DFT results

1. BiSbSe3, sheet, +1% biaxial strain in its plane: DFT (r2SCAN) (remark: doubtful) ionization energy 5.9 eV
2. InS, 2D sheet: PBE+D2 ionization energy 6.4 eV
3. TiBr2, 2D sheet: PBEsol+SOC ionization energy 4.4 eV
4. WSeTe, sheet, +1% uniaxial strain along a shortest lattice vector, other dimensions held: DFT-PBE ionization energy 4.8 eV
5. ordered W0.5Mo0.5S2, 2D sheet: DFT (LDA) ionization energy 6.0 eV
6. SnO, 2D sheet: DFT (LDA) ionization energy 5.3 eV
7. RuNiCl6, 2D sheet: RPBE ionization energy 6.2 eV
8. SnSSe, 2D sheet, +2% in-plane biaxial strain: DFT-PBEsol ionization energy 6.3 eV
9. AlIn4GaTe6, 2D sheet: HSE06@PBE (remark: doubtful) ionization energy 5.7 eV
10. SbAsN2, 2D sheet, +1.5% in-plane biaxial strain: revPBE ionization energy 4.7 eV
11. GaSbSe2Te, 2D sheet: DFT (LDA) (remark: doubtful) ionization energy 5.1 eV
12. ordered Hf0.5Ti0.5S2, 2D sheet: DFT-PBEsol ionization energy 6.1 eV